Computed values

[r²SCAN] Zr3Pt [Pm-3n]: avg. Bader vol. (Zr) = 17.0 Å³, avg. Bader vol. (Pt) = 29.7 Å³
[r²SCAN] Ru6ZnP4 [P-6m2]: avg. Bader vol. (Ru) = 14.1 Å³, avg. Bader vol. (Zn) = 12.2 Å³, avg. Bader vol. (P) = 12.8 Å³
[r²SCAN+rVV10] RuTa3Se8 [Imm2]: avg. Bader vol. (Ru) = 15.4 Å³, avg. Bader vol. (Ta) = 13.7 Å³, avg. Bader vol. (Se) = 25.4 Å³
[r²SCAN] Rb2Gd4Ag4S9 [C2/m]: avg. Bader vol. (Rb) = 27.2 Å³, avg. Bader vol. (Ag) = 20.3 Å³, avg. Bader vol. (Gd) = 16.9 Å³, avg. Bader vol. (S) = 28.9 Å³
[r²SCAN] Ca2IrN2 [I4/mmm]: avg. Bader vol. (Ca) = 12.4 Å³, avg. Bader vol. (Ir) = 23.7 Å³, avg. Bader vol. (N) = 16.0 Å³
[r²SCAN+rVV10] Fr2B2S5 [Cmcm]: avg. Bader vol. (Fr) = 44.3 Å³, avg. Bader vol. (B) = 4.9 Å³, avg. Bader vol. (S) = 35.3 Å³
[r²SCAN+rVV10] Y6SnSb2Te3 [C2/m]: avg. Bader vol. (Y) = 17.1 Å³, avg. Bader vol. (Sn) = 42.0 Å³, avg. Bader vol. (Sb) = 41.8 Å³, avg. Bader vol. (Te) = 41.8 Å³
[r²SCAN+rVV10] C30H34N8O8 [P-1]: avg. Bader vol. (C) = 9.2 Å³, avg. Bader vol. (H) = 5.3 Å³, avg. Bader vol. (O) = 18.0 Å³, avg. Bader vol. (N) = 14.2 Å³
[r²SCAN+rVV10] NaPaBrCl4 [C2/m]: avg. Bader vol. (Na) = 9.9 Å³, avg. Bader vol. (Pa) = 20.4 Å³, avg. Bader vol. (Br) = 38.3 Å³, avg. Bader vol. (Cl) = 36.5 Å³
[r²SCAN] Ta4NbV [C2/m]: avg. Bader vol. (Ta) = 18.6 Å³, avg. Bader vol. (Nb) = 16.8 Å³, avg. Bader vol. (V) = 13.2 Å³
[r²SCAN] Zr3GeC2 [P6_3/mmc]: avg. Bader vol. (Zr) = 12.8 Å³, avg. Bader vol. (Ge) = 24.7 Å³, avg. Bader vol. (C) = 14.8 Å³
[r²SCAN+rVV10] Cs2TeCl4F2 [I4/mmm]: avg. Bader vol. (Cs) = 37.4 Å³, avg. Bader vol. (Te) = 15.5 Å³, avg. Bader vol. (Cl) = 32.2 Å³, avg. Bader vol. (F) = 19.7 Å³
[r²SCAN+U] Bi6Zn3Fe4O24 [P-1]: avg. Bader vol. (Bi) = 14.0 Å³, avg. Bader vol. (Zn) = 11.5 Å³, avg. Bader vol. (Fe) = 7.8 Å³, avg. Bader vol. (O) = 14.5 Å³
[r²SCAN] HoTaO4 [C2/c]: avg. Bader vol. (Ho) = 12.3 Å³, avg. Bader vol. (Ta) = 9.5 Å³, avg. Bader vol. (O) = 12.7 Å³
[r²SCAN] eta carbide (Fe2C): avg. Bader vol. (Fe) = 9.8 Å³, avg. Bader vol. (C) = 8.7 Å³
[r²SCAN] Hf4Bi2SbAs [P-3m1]: avg. Bader vol. (Hf) = 16.0 Å³, avg. Bader vol. (Bi) = 33.9 Å³, avg. Bader vol. (Sb) = 31.7 Å³, avg. Bader vol. (As) = 26.2 Å³
[r²SCAN] YUC2 [R-3m]: avg. Bader vol. (Y) = 14.3 Å³, avg. Bader vol. (U) = 17.5 Å³, avg. Bader vol. (C) = 16.4 Å³
[r²SCAN] BaFe2Al9 [P6/mmm]: avg. Bader vol. (Ba) = 27.4 Å³, avg. Bader vol. (Fe) = 34.2 Å³, avg. Bader vol. (Al) = 13.5 Å³
[r²SCAN] Pd2Pt5Zn2 [C2/m]: avg. Bader vol. (Pd) = 14.2 Å³, avg. Bader vol. (Pt) = 16.9 Å³, avg. Bader vol. (Zn) = 10.1 Å³
[r²SCAN] ZnGaON [Pmc2_1]: avg. Bader vol. (Zn) = 10.7 Å³, avg. Bader vol. (Ga) = 9.1 Å³, avg. Bader vol. (O) = 12.8 Å³, avg. Bader vol. (N) = 13.9 Å³
[r²SCAN] Mg2Ir3PtSi4 [P-4m2]: avg. Bader vol. (Mg) = 6.2 Å³, avg. Bader vol. (Pt) = 21.8 Å³, avg. Bader vol. (Ir) = 27.1 Å³, avg. Bader vol. (Si) = 10.6 Å³
[r²SCAN] Pd4Pt5Sn4 [I4/m]: avg. Bader vol. (Pd) = 16.4 Å³, avg. Bader vol. (Pt) = 18.8 Å³, avg. Bader vol. (Sn) = 14.8 Å³
[r²SCAN] Ti4VAl3 [Pmma]: avg. Bader vol. (Ti) = 13.2 Å³, avg. Bader vol. (V) = 17.3 Å³, avg. Bader vol. (Al) = 19.8 Å³
[r²SCAN] ZrNiCuAl [F-43m]: avg. Bader vol. (Zr) = 13.3 Å³, avg. Bader vol. (Ni) = 17.7 Å³, avg. Bader vol. (Cu) = 16.3 Å³, avg. Bader vol. (Al) = 10.5 Å³
[r²SCAN] Cu5AlSi [Cmcm]: avg. Bader vol. (Cu) = 13.2 Å³, avg. Bader vol. (Al) = 7.7 Å³, avg. Bader vol. (Si) = 13.4 Å³
[r²SCAN+rVV10] Ba7Sb4O [C2/m]: avg. Bader vol. (Ba) = 32.6 Å³, avg. Bader vol. (Sb) = 62.3 Å³, avg. Bader vol. (O) = 24.1 Å³
[r²SCAN] BiMnS2Cl [Pnma]: avg. Bader vol. (Bi) = 22.7 Å³, avg. Bader vol. (Mn) = 11.7 Å³, avg. Bader vol. (S) = 25.6 Å³, avg. Bader vol. (Cl) = 27.6 Å³
[r²SCAN+rVV10] Te3Se [P4/mmm]: avg. Bader vol. (Te) = 30.2 Å³, avg. Bader vol. (Se) = 26.9 Å³
[r²SCAN] BaPdAuZn [R3m]: avg. Bader vol. (Ba) = 28.4 Å³, avg. Bader vol. (Pd) = 24.4 Å³, avg. Bader vol. (Au) = 27.9 Å³, avg. Bader vol. (Zn) = 17.1 Å³
[r²SCAN+U] MnFeF4 [P21/c]: avg. Bader vol. (Mn) = 10.1 Å³, avg. Bader vol. (Fe) = 9.9 Å³, avg. Bader vol. (F) = 14.1 Å³
[r²SCAN] BaAuAl [P4/nmm]: avg. Bader vol. (Ba) = 32.8 Å³, avg. Bader vol. (Au) = 40.8 Å³, avg. Bader vol. (Al) = 10.5 Å³
[r²SCAN] Y5Ru2O12 [C2/m]: avg. Bader vol. (Y) = 12.5 Å³, avg. Bader vol. (Ru) = 9.9 Å³, avg. Bader vol. (O) = 13.7 Å³